With r²SCAN+D3(BJ), we obtain for monoclinic ordered AlPSe0.5S2.5 (Cm) a mass per unit volume of 2.568 g/cc, a mean nearest-neighbour (NN) spacing of 2.235 Å, an a-axis lattice constant of 16.54 Å, a b-axis lattice constant of 3.289 Å, a lattice constant c of 9.674 Å and a conventional unit cell angle β of 119.3 °.